According to RPBE//rev-vdW-DF2, Ni(CH2CHCH2)2 adsorbed on Al/Ni-terminated NiAl(110) precovered with 12.8 Al per nm² (0.94 nm² cell) (remark: the same calculation in rev-vdW-DF2 missed its lab check on clean surfaces; the surface itself rearranges; it binds differently on the clean surface) has an adsorption energy penalty vs. the clean surface (positive = weaker binding) of -1.40 eV.